First-principles data

Compound, Symmetry, System, Functional, Remark, Result
ordered Ga0.25Al0.75P, "P-43m, cubic", "Pd_Al, ordered alloy, chemical potentials referenced to the elemental phases", rev-vdW-DF2 with HSE06 band edges, not checked against measurements, midgap formation energy 2.76 eV; stable charge state q at midgap EF -1 e
amorphous In-Ga-Zn oxide (In:Ga:Zn = 5:1:6), -, "O atom (neighbours Ga at 1.88 Å (which has 4 O), Ga at 1.88 Å (4 O), In at 2.37 Å (5 O), In at 2.48 Å (6 O); 2.46 Å from the defect) at interstitial H (charge -1; as H on metal; nearest metals In at 1.8 Å, Ga at 2.2 Å, Zn at 2.6 Å, Zn at 2.7 Å and Ga at 2.9 Å)", DFT-r2SCAN, such values missed their lab check; a learned potential made the glass; usually not the lowest form at this charge, ¹⁷O quadrupolar coupling constant C_Q -3.30 MHz; asymmetry ηQ of the quadrupole coupling tensor 0.85
a single Nb adatom on bare TaC(100), -, -, rev-vdW-DF2, the same calculation in r2SCAN+rVV10 missed its lab check on barriers, hopping diffusion barrier E_hop along the lowest-barrier direction 0.176 eV
a 5-layer stack of H-MoTe2 in AbA BcB AbA BcB CaC stacking, -, "sites lettered from the bottom, anions in capitals", r2SCAN+rVV10, -, "vertical distance between the adjacent surface atomic planes of layers 1 and 2, counted from the bottom 3.565 Å; vertical distance between the adjacent surface atomic planes of layers 2 and 3, counted from the bottom 3.560 Å; vertical distance between the adjacent surface atomic planes of layers 3 and 4, counted from the bottom 3.558 Å; vertical distance between the adjacent surface atomic planes of layers 4 and 5, counted from the bottom 3.565 Å"
α-cristobalite SiO2(101) with 4.9 single silanols per nm², -, "reaction Ga-O-H* + Ti(OMe)4 → Ga-O-Ti(OMe)3* + MeOH (next cycle's ligand exchange; following O-H* + GaMe3 → O-GaMe2* + CH4 and then O-GaMe2* + H2O → O-GaMe(OH)* + CH4 and then O-GaMe(OH)* + H2O → O-Ga(OH)2* + CH4; the grafted Ga is bonded to one O and one OH of the surface), 1.63 nm² cell", HSE06-D3(BJ)//r2SCAN+rVV10 with a ωB97M-V cluster correction, not checked against measurements; includes a rearrangement of the surface; other bonds change too; the reference surface relaxed to a lower form; the starting fragment isn't quite the equation's, initial-state adsorption energy ΔE_ads (negative if energetically favourable) -1.65 eV
titanium disilicide (TiSi2), "Cmcm, orthorhombic", "unsupported (110) film with a thickness of 1.14 nm, made, atomic layers: 20, termination: Si on both faces, as-cut spacing to next Si layer: 0.40 Å, temperature: 300 K, transport direction: [1-10]", RPBE on rescaled r2SCAN geometries, not checked against measurements, ballistic conductance per unit width for a Fermi level shift of -0.2 eV 3.22 G₀/nm; ballistic conductance per unit width for a Fermi level shift of -0.1 eV 2.80 G₀/nm; ballistic conductance per unit width for a Fermi level shift of +0.1 eV 3.87 G₀/nm; ballistic conductance per unit width for a Fermi level shift of +0.2 eV 3.25 G₀/nm
splitting of surface-bound SiH3Cl into adsorbed SiH3 and one chlorine adatom on the silicon-terminated (110) face of Mo3Si precovered with 7.4 bromine atoms per square nanometer, -, 1.35 nm² surface supercell, RPBE//rev-vdW-DF2, "the layer rearranges into a higher form than its reference, and a lower one may exist", transition-state energy referenced to the vapor-phase reactant 2.40 eV
gaseous Cu(hfac)2, -, name: bis(hexafluoroacetylacetonato)copper, G0W0@ωB97X-D3(BJ)//ωB97X-D3(BJ), not checked against measurements, "ionization energy of occupied level 25, counted from the highest, degenerate levels grouped 16.1 eV; ionization energy of occupied level 26, counted from the highest, degenerate levels grouped 16.2 eV; ionization energy of occupied level 27, counted from the highest, degenerate levels grouped 16.4 eV; ionization energy of occupied level 28, counted from the highest, degenerate levels grouped 16.4 eV; ionization energy of occupied level 29, counted from the highest, degenerate levels grouped 16.5 eV; ionization energy of occupied level 30, counted from the highest, degenerate levels grouped 16.9 eV"
gaseous Ru(allyl)I(CO)2, -, name: (allyl)dicarbonyliodoruthenium, G0W0@ωB97X-D3(BJ)//ωB97X-D3(BJ), not checked against measurements, "ionization energy of occupied level 1, counted from the highest, degenerate levels grouped 8.0 eV; ionization energy of occupied level 2, counted from the highest, degenerate levels grouped 8.5 eV; ionization energy of occupied level 3, counted from the highest, degenerate levels grouped 9.2 eV; ionization energy of occupied level 4, counted from the highest, degenerate levels grouped 10.1 eV; ionization energy of occupied level 5, counted from the highest, degenerate levels grouped 10.5 eV; ionization energy of occupied level 6, counted from the highest, degenerate levels grouped 10.7 eV"
product complex of the gas-phase protolysis W((CH3)3CN)2(N(CH3)2)2 + HI → W((CH3)3CN)2(N(CH3)2)I + HN(CH3)2, -, multiplicity: singlet, PW6B95-D3(BJ)//ωB97X-D3(BJ), not checked against measurements, relative enthalpy at 298 K (vs. separated reactants) -134.3 kJ/mol
an extra Ta atom in amorphous Ru50Ti50, -, "relaxed from the largest voids, mean over sites", DFT-r2SCAN, a learned potential made the glass, Bader charge of Ta at the saddle point of the lowest-barrier hop 0.53 e; atoms-in-molecules (AIM) volume of Ta at the saddle of the easiest diffusion jump 17.1 Å^3; local magnetic moment of Ta at the transition state of the lowest-barrier jump 0 μB; dNN(Ta) at the saddle point of the lowest-barrier hop 2.48 Å
Zr_Si defect 1.9 Å beneath the Co/Si-terminated (110) surface of CoSi2, -, -, rev-vdW-DF2, this method missed its lab check on pure metals, "E_sub (Zr replacing Si, solid Zr and Si as references) 0.26 eV; segregation energy ΔE_seg referenced to a like site 3.8 Å beneath the surface (negative values favour this site) -0.14 eV"
"Sr-doped m-Hf0.25Zr0.75O2 (P21/c), 6.25 cat% Sr, with 3.12% compensating O vacancies", -, "fully relaxed, single Zr23Hf7Sr2O62 SQS", HSE06 on r2SCAN+rVV10 geometries, not checked against measurements, "HOMO energy relative to the polar Pca2_1 phase, anion-aligned -0.01 eV; conduction-band-minimum shift from the polar Pca21 phase's value, anion-aligned 0.11 eV"
corundum (aluminium oxide), -, "Zn_Al-Mg_Al associate, charge -1, spin 1/2, about C1 symmetry, nucleus: O with 2 Al at 1.86 to 1.97 Å, 1 Mg at 1.98 Å and 1 Zn at 2.08 Å, with the most spin", DFT-HSE06, "HSE06, which gave the structure, may spread the hole too far", ¹⁷O A-tensor eigenvalue of smallest magnitude 46.9 MHz; intermediate-magnitude principal value of the ¹⁷O hyperfine tensor 47.2 MHz; ¹⁷O A-tensor eigenvalue of largest magnitude -215 MHz; core contribution to the ¹⁷O Fermi contact term 73.4 MHz
amorphous InGaZnO_x (In/Ga/Zn molar ratio 10/1/1), -, "O atom (neighbours In at 2.05 Å (which has 6 O), In at 2.10 Å (5 O), In at 2.10 Å (5 O); 2.07 Å from the defect) at an O vacancy (charge +2; the missing O was bonded to 3 In; nearest metals In at 1.8 Å, In at 2.4 Å, In at 2.5 Å, In at 3.2 Å and In at 3.3 Å), broadened by 1 eV, energy scale aligned to the experimental peak of ZnO", r2SCAN with half a core hole, such values missed their lab check; a learned potential made the glass, photon energy of the 5th of 5 absorption maxima at the oxygen K edge 545.5 eV
diamond cubic Si, Fd-3m, "Ga on Si's site next to interstitial Ni, charge 0, spin 1/2, about Cs symmetry, nucleus: Si with 4 Si at 2.36 Å, 5.88 Å from the atom with the most spin, mean of 2 alike", DFT-HSE06, the isotropic part lacks core polarization, isotropic hyperfine constant a(²⁹Si) -10.3 MHz; anisotropic ²⁹Si hyperfine constant b (A∥ = a + 2b) -1.95 MHz